DFT results

* clean Si-terminated Ge(001)-(2×1), reaction SiHCl3(g) → SiHCl2* + Cl* (dissociative adsorption; the two halves go to facing atoms of two dimer rows) at whichever two nearby dimer atoms give the lowest path (bare Si and bare Si), slab model with a 2.56 nm² lateral cell: transition-state theory on r²SCAN+rVV10 (remark: this method missed its lab check on barriers; a barrierless path may exist) log10 of the rate of crossing the barrier in s⁻¹ (from the gas at 1 Torr, per free site, 300 °C) 3.1, log10 of the rate of crossing the barrier in s⁻¹ (from the gas at 1 Torr, per free site, 400 °C) 2.8, log10 of the rate of crossing the barrier in s⁻¹ (from the gas at 1 Torr, per free site, 500 °C) 2.6, log10 of the rate constant of crossing the barrier in s⁻¹ (from the adsorbed state, 300 °C) 10.6, log10 of the rate constant of crossing the barrier in s⁻¹ (from the adsorbed state, 400 °C) 10.9, log10 of the rate constant of crossing the barrier in s⁻¹ (from the adsorbed state, 500 °C) 11.0
* Si(111):H with one H per top Si, etch step (*Si)GeI3 + HCl(g) → *SiH + GeI3Cl(g) (HCl breaking the last Ge-Si back bond), periodic surface cell, 1.15 nm² in area: transition-state theory on HSE06-D3(BJ)//r²SCAN+rVV10 (remark: r2SCAN+rVV10 missed its lab check on barriers; a lower path may exist) log10 of the rate of crossing the barrier in s⁻¹ (from the gas at 1 Torr, per free site, 25 °C) -36.2, log10 of the rate of crossing the barrier in s⁻¹ (from the gas at 1 Torr, per free site, 250 °C) -19.4, log10 of the rate of crossing the barrier in s⁻¹ (from the gas at 1 Torr, per free site, 600 °C) -10.3, log10 of the rate constant of crossing the barrier in s⁻¹ (from the adsorbed state, 25 °C) -31.5, log10 of the rate constant of crossing the barrier in s⁻¹ (from the adsorbed state, 250 °C) -12.9, log10 of the rate constant of crossing the barrier in s⁻¹ (from the adsorbed state, 600 °C) -3.0
* α-cristobalite SiO2(101) with 4.9 single silanols per nm², etch step (*O)2GeF2 + H2O(g) → (*O)GeF2(OH) + *OH (H2O breaking the Ge-O back bond; once the site has reacted with 1 HF; Ge in place of the reacting Si atom), 1.63 nm² cell: transition-state theory on HSE06-D3(BJ)//r²SCAN+rVV10 with a ωB97M-V cluster correction (remark: r2SCAN+rVV10 missed its lab check on barriers) log10 of the rate of crossing the barrier in s⁻¹ (from the gas at 1 Torr, per free site, 25 °C) -3.3, log10 of the rate of crossing the barrier in s⁻¹ (from the gas at 1 Torr, per free site, 250 °C) -1.5, log10 of the rate of crossing the barrier in s⁻¹ (from the gas at 1 Torr, per free site, 600 °C) -0.4, log10 of the rate constant of crossing the barrier in s⁻¹ (from the adsorbed state, 25 °C) 1.6, log10 of the rate constant of crossing the barrier in s⁻¹ (from the adsorbed state, 250 °C) 6.3, log10 of the rate constant of crossing the barrier in s⁻¹ (from the adsorbed state, 600 °C) 8.9